compound & symmetry & system & theory & ΔE$_{sub}$ [eV] \\
\hline
Ni$_{3}$AuInBi & P3m1, No. 156 & lead-on-indium substitution (PbIn), 1 of 6 replaced & DFT (PBEsol) & 0.93 \\